Computed values

Q: What does r2SCAN give for Ca3YPt8 (R3m, No. 160)?
A: The ρλ product along the least favorable axis is 10.9 ×10⁻¹⁶ Ω m².

Task: estimate the r2SCAN result for Sr2CaAg6 (P6/mmm, No. 191).
Answer: ρλ product along the least favorable axis 23.4 ×10⁻¹⁶ Ω m²

Q: What does r2SCAN give for Mg4PtSn3 (P4/mmm, No. 123)?
A: The ρλ product along the least favorable axis is 16.9 ×10⁻¹⁶ Ω m².

Task: estimate the r2SCAN result for YCo3Si2 (Imma, No. 74).
Answer: ρλ product along the least favorable axis 41.3 ×10⁻¹⁶ Ω m²

Q: What does r2SCAN give for Fe5Si (P4/mmm)?
A: The ρλ product along the least favorable axis is 12.3 ×10⁻¹⁶ Ω m² and the degree of transport spin polarisation is 59 %.

Q: What does r2SCAN give for Mg3Cu2Al7 (R-3m)?
A: The ρλ product along the least favorable axis is 26.9 ×10⁻¹⁶ Ω m².

Task: estimate the r2SCAN result for Mg3Ga (P63/mmc).
Answer: ρλ product along the least favorable axis 10.6 ×10⁻¹⁶ Ω m²

Q: What does r2SCAN give for Y3Ni3In (Cmcm, No. 63)?
A: The ρλ product along the least favorable axis is 27.3 ×10⁻¹⁶ Ω m².

Task: estimate the r2SCAN+rVV10 result for CaSn2Te4 (Cmcm).
Answer: ρλ product along the least favorable axis 821 ×10⁻¹⁶ Ω m²

Q: What does r2SCAN give for Sr3Pd2Au2Ge4 (Immm)?
A: The ρλ product along the least favorable axis is 39.4 ×10⁻¹⁶ Ω m².

Task: estimate the r2SCAN result for Sr2In3Sn (Cm).
Answer: ρλ product along the least favorable axis 40.5 ×10⁻¹⁶ Ω m²

Task: estimate the r2SCAN result for Mg2Au2Bi (P4/mbm, No. 127).
Answer: ρλ product along the least favorable axis 14.8 ×10⁻¹⁶ Ω m²

Task: estimate the r2SCAN result for CaMg2Ga (Cmcm, No. 63).
Answer: ρλ product along the least favorable axis 18.4 ×10⁻¹⁶ Ω m²

Q: What does r2SCAN give for Nb2V4Ge3C3 (C2/c, No. 15)?
A: The ρλ product along the least favorable axis is 22.0 ×10⁻¹⁶ Ω m².

Task: estimate the r2SCAN+U result for V4O7F5 (C2, No. 5).
Answer: ρλ product along the least favorable axis 191 ×10⁻¹⁶ Ω m² and degree of transport spin polarisation 100 %

Q: What does r2SCAN give for ScMg3Cu8 (R3m, No. 160)?
A: The ρλ product along the least favorable axis is 12.0 ×10⁻¹⁶ Ω m².

Task: estimate the r2SCAN result for Ba2PtGa7 (P-4m2, No. 115).
Answer: ρλ product along the least favorable axis 36.5 ×10⁻¹⁶ Ω m²

Q: What does r2SCAN give for LiC6 (P6/mmm, No. 191)?
A: The ρλ product along the least favorable axis is 40.4 ×10⁻¹⁶ Ω m².

Q: What does r2SCAN give for La2Pd3SnGe4 (P-4m2, No. 115)?
A: The ρλ product along the least favorable axis is 84.6 ×10⁻¹⁶ Ω m².

Q: What does r2SCAN give for Ti2Ni9Rh (P4/mmm, No. 123)?
A: The ρλ product along the least favorable axis is 97.6 ×10⁻¹⁶ Ω m².

Q: What does r2SCAN give for Lu2Ni2Al (Immm, No. 71)?
A: The ρλ product along the least favorable axis is 27.6 ×10⁻¹⁶ Ω m².

Q: What does r2SCAN+rVV10 give for Sr2GaBi5 (I4mm, No. 107)?
A: The ρλ product along the least favorable axis is 22.4 ×10⁻¹⁶ Ω m².

Q: What does r2SCAN give for Mn3Au5 (P4/mmm, No. 123)?
A: The ρλ product along the least favorable axis is 25.8 ×10⁻¹⁶ Ω m².

Task: estimate the r2SCAN result for ScZrNiCu (Amm2, No. 38).
Answer: ρλ product along the least favorable axis 19.1 ×10⁻¹⁶ Ω m²